{"formula": "CsHfCl3", "sg": "P6_3/mmc, hexagonal", "xc": "DFT-LDA", "lowest q = 0 optical phonon frequency ν_opt (minus sign if imaginary) [cm-1]": 44.57}
{"formula": "NaScTe2", "sg": "R-3m", "xc": "GGA-PBEsol", "lowest q = 0 optical phonon frequency ν_opt (minus sign if imaginary) [cm-1]": 92.65}
{"formula": "C5H10N2O6", "sg": "P2_1, monoclinic", "xc": "CHGNet 0.3.0+D3(BJ) (machine-learned potential)", "remark": "doubtful: it relaxed to a cell whose proportions differ from the given one's by over 8%", "lowest q = 0 optical phonon frequency ν_opt (minus sign if imaginary) [cm-1]": 45.41}
{"formula": "Ca2AgCuAs2", "sg": "P-6m2, hexagonal", "xc": "MACE-MPA-0 (machine-learned potential)", "lowest q = 0 optical phonon frequency ν_opt (minus sign if imaginary) [cm-1]": 19.36}
{"formula": "MgZnS2", "sg": "P3m1, trigonal", "xc": "DFT-LDA", "lowest q = 0 optical phonon frequency ν_opt (minus sign if imaginary) [cm-1]": 71.75}
{"formula": "Sc3Hf2N4", "sg": "R-3m", "xc": "PET-OMAD-S (machine-learned potential)", "lowest q = 0 optical phonon frequency ν_opt (minus sign if imaginary) [cm-1]": 67.19}
{"formula": "MgAlAsSe", "sg": "R3m, rhombohedral", "xc": "r²SCAN", "lowest q = 0 optical phonon frequency ν_opt (minus sign if imaginary) [cm-1]": 66.45}
{"formula": "MgZnLa2Ge2", "sg": "Immm, orthorhombic", "xc": "GGA-PBEsol", "lowest q = 0 optical phonon frequency ν_opt (minus sign if imaginary) [cm-1]": 68.44}
{"formula": "Li8Pb", "sg": "I4/mmm, tetragonal", "xc": "PET-OMat-S (machine-learned potential)", "lowest q = 0 optical phonon frequency ν_opt (minus sign if imaginary) [cm-1]": 115.7}
{"formula": "Ti3Mo2Al", "sg": "P4/mmm, tetragonal", "xc": "EAM (force field)", "remark": "doubtful: it relaxed to a cell whose proportions differ from the given one's by over 8%", "lowest q = 0 optical phonon frequency ν_opt (minus sign if imaginary) [cm-1]": 107.8}
{"formula": "LaCuGe", "sg": "P-6m2, hexagonal", "case": "+0.75% biaxial strain in the (0001) plane", "xc": "GGA-PBEsol", "lowest q = 0 optical phonon frequency ν_opt (minus sign if imaginary) [cm-1]": 101.6}
{"formula": "ferrocene (C10H10Fe)", "sg": "P2_1/c, monoclinic", "case": "at 3 GPa", "xc": "r2SCAN+D3(BJ)", "lowest q = 0 optical phonon frequency ν_opt (minus sign if imaginary) [cm-1]": 64.65}
{"formula": "LaTiNbO6", "sg": "P-31c, trigonal", "xc": "SevenNet-l3i5 (machine-learned potential)", "lowest q = 0 optical phonon frequency ν_opt (minus sign if imaginary) [cm-1]": -81.24}
{"formula": "BeGa2SiN4", "sg": "I-42m, tetragonal", "xc": "GGA-PBEsol", "lowest q = 0 optical phonon frequency ν_opt (minus sign if imaginary) [cm-1]": 218.4, "mean clamped-ion dielectric constant": 5.152, "directionally averaged long-wavelength refractive index": 2.270, "birefringence Δn (n_e − n_o)": 0.022}
{"formula": "La2NiSb", "sg": "Pnma, orthorhombic", "xc": "PET-OMat-S (machine-learned potential)", "lowest q = 0 optical phonon frequency ν_opt (minus sign if imaginary) [cm-1]": 46.91}
{"formula": "B3NP2", "sg": "P3m1, trigonal", "xc": "PET-OMat-S (machine-learned potential)", "lowest q = 0 optical phonon frequency ν_opt (minus sign if imaginary) [cm-1]": 200.7}
{"formula": "Cs4Rb2SbP", "sg": "P-6m2, hexagonal", "xc": "PET-MAD-S 1.6 (machine-learned potential)", "lowest q = 0 optical phonon frequency ν_opt (minus sign if imaginary) [cm-1]": 31.68}
{"formula": "Mg4Hg4TeSSe6", "sg": "Cm, monoclinic", "xc": "MACE-MPA-0 (machine-learned potential)", "lowest q = 0 optical phonon frequency ν_opt (minus sign if imaginary) [cm-1]": 16.29}
{"formula": "TiNb2Ga3", "sg": "Cmmm", "xc": "GGA-PBEsol", "lowest q = 0 optical phonon frequency ν_opt (minus sign if imaginary) [cm-1]": 149.9}
{"formula": "MgCdHg2S4", "sg": "R3m, rhombohedral", "xc": "PET-MAD-S 1.6+D3(BJ) (machine-learned potential)", "lowest q = 0 optical phonon frequency ν_opt (minus sign if imaginary) [cm-1]": 20.20}
{"formula": "YCo2NiGa4", "sg": "R-3m, rhombohedral", "xc": "GGA-PBEsol", "lowest q = 0 optical phonon frequency ν_opt (minus sign if imaginary) [cm-1]": 101.0}
{"formula": "YUBi2", "sg": "P4/mmm, tetragonal", "xc": "PET-OMat-S (machine-learned potential)", "lowest q = 0 optical phonon frequency ν_opt (minus sign if imaginary) [cm-1]": 40.95}
{"formula": "Nb2Fe3Pt3", "sg": "Pmmm, orthorhombic", "xc": "MACE-MPA-0 (machine-learned potential)", "lowest q = 0 optical phonon frequency ν_opt (minus sign if imaginary) [cm-1]": 90.17}
{"formula": "GeSc2S2Te2", "sg": "Imm2, orthorhombic", "xc": "PET-OMAD-S (machine-learned potential)", "lowest q = 0 optical phonon frequency ν_opt (minus sign if imaginary) [cm-1]": -112.4}